Calculated properties

We ran r2SCAN on F on O's site next to a vacancy of Hf in HfZrO4 (Pc) (an ordered alloy) (remark: F_O–v_Hf(+1) can rearrange into a lower defect; the host may rearrange around F_O–v_Hf(+1); F_O–v_Hf can rearrange into a lower defect; v_Hf(0) can rearrange into a lower defect; the host may rearrange around v_Hf(0); v_Hf can rearrange into a lower defect) and found that its E_b (positive if bound) for (F_O–V_Hf) (q = +1) formed from F_O (q = +1) + V_Hf (q = 0) is 0.53 eV. We ran r2SCAN on a random solid solution of Ag₁₋ₓRhₓ (x = 0.254) (Fm3̄m, #225) and found that its energy of mixing is 145.3 meV atom⁻¹, its regular solution parameter Ω is 0.767 eV per shared site, its calculated density is 10.87 g/cm^3 and its excess volume relative to Vegard's law is -0.3 %. We ran r²SCAN with HSE06 band edges on the Oᵢ defect in matlockite-type neodymium oxychloride (growth conditions giving the lowest defect formation energy) and found that its formation energy (E_F = E_g/2) is 2.63 eV. As measured, CdSe (wurtzite, P63mc) has a formation enthalpy of -34.6 kcal/mol (298 K). When sphalerite-type cadmium selenide is calculated with r²SCAN+rVV10, the formation enthalpy is -0.73 eV atom⁻¹. When Si vacancy in tetragonal SiS2 (I-42d) is calculated with r²SCAN with HSE06 band edges (remark: further charges may be stable), the zero-phonon line (ZPL) for hole capture at q = -1 is 2.62 eV, the relaxation energy for hole capture in charge state -1 is 1.37 eV, the average phonon energy for hole capture in charge state -1 is 23 meV, the lower-bound estimate of the Huang–Rhys parameter S for hole trapping in charge state -1 is 58.6, the classical barrier height E_b for nonradiative h⁺ capture at q = -1 is 0.28 eV and the photoluminescence peak energy for radiative recombination of a valence-band hole with the defect in charge state -1 is 1.25 eV. We ran HSE06 on a random solid solution of MgₓZn₁₋ₓWO₄ (x = 0.75) (P2/c, #13) and found that its calculated band-gap energy (incl. SOC) is 4.72 eV, its calculated direct gap E_g^dir is 4.80 eV and its calculated bowing parameter b of the energy gap is 0.18 eV. When the Mg_La defect in 3R-LaCuO₂ (growth conditions giving the lowest defect formation energy) is calculated with r²SCAN with HSE06 band edges (remark: further charges may be stable), the formation energy (charge 0, Fermi level at VBM) is 2.46 eV and the formation energy (charge -1, Fermi level at VBM) is 3.38 eV. When Ba at infinite dilution in Hf (hafnium) (P6/mmm, #191) is calculated with r2SCAN (remark: it replaces Hf), the solution enthalpy referenced to the pure solute element is 2.98 eV and the change in volume on solute incorporation is 11.1 Å³ per solute atom. When Zn vacancy in ZnAl2Se4 (I-4) (in the growth that favours it most) is calculated with r²SCAN with HSE06 band edges, the formation energy (E_F = E_g/2) is 0.70 eV. We ran r2SCAN on the Sn₂Nb₂O₇(111̄) surface (C2/m, #12) (outermost layer 2 O, subsurface SnNb) and found that its surface energy γ is 0.31 J m-2. We ran HSE06 on the Zr_Y–Al_Y center in cubic yttria and found that its E_b (positive if bound) for (Al_Y–Zr_Y) (q = +2) formed from Al_Y (q = +1) + Zr_Y (q = +1) is -0.02 eV, its E_b (positive if bound) for (Al_Y–Zr_Y) (q = +1) formed from Al_Y (q = 0) + Zr_Y (q = +1) is 0.19 eV, its E_b (positive if bound) for (Al_Y–Zr_Y) (q = 0) formed from Al_Y (q = 0) + Zr_Y (q = 0) is 0.28 eV and its E_b (positive if bound) for (Al_Y–Zr_Y) (q = -1) formed from Al_Y (q = -1) + Zr_Y (q = 0) is 0.27 eV. When Ge on Si's site in BaGeSi3O9 (P-6c2) (in the growth that favours it most) is calculated with r²SCAN with HSE06 band edges, the formation energy (E_F = E_g/2) is 0.45 eV. When the Pb_Hf defect in HfO₂ (hafnia) (Pca2₁, #29) is calculated with r²SCAN with HSE06 band edges, the zero-phonon line (ZPL) for hole capture at q = -1 is 3.08 eV, the relaxation energy for hole capture in charge state -1 is 1.00 eV, the average phonon energy for hole capture in charge state -1 is 62 meV, the lower-bound estimate of the Huang–Rhys parameter S for hole trapping in charge state -1 is 16.1, the classical barrier height E_b for nonradiative h⁺ capture at q = -1 is 1.09 eV and the photoluminescence peak energy for radiative recombination of a valence-band hole with the defect in charge state -1 is 2.09 eV. We ran r2SCAN on the V_Hf (q = 0) defect in HfGeTe (P4/nmm, #129) (Hf-rich growth conditions) and found that its E_f is 3.62 eV. When YZr₃N₄ (Cmmm, #65) is calculated with r2SCAN, the formation enthalpy is -1.94 eV atom⁻¹. We ran r²SCAN with HSE06 band edges on Cl on S's site in GeS2 (I-42d) (in the growth that favours it most) and found that its formation energy (charge +1, Fermi level at VBM) is -0.75 eV, its formation energy (charge 0, Fermi level at VBM) is 1.35 eV and its formation energy (charge -1, Fermi level at VBM) is 3.54 eV.